compound & case & functional & remark & outward kinetic energy left to the AlF once it has escaped (estimated after a recoil of 17.76 eV) [eV] \\
\hline
AlN(0001), with NH2 on three in four of the top Al atoms and NH3 on the rest, then modified (NH2 replaced by F: 1.0 per nm²) & recoil ejection of AlF from the surface, kick along the outward normal to the group AlF as a whole, which has 3 Al-N bonds to the surface and whose Al lies 2.52 Å below the highest atom, 1.00 nm² cell at 0 K & r2SCAN molecular dynamics & not checked against measurements & 3.65 \\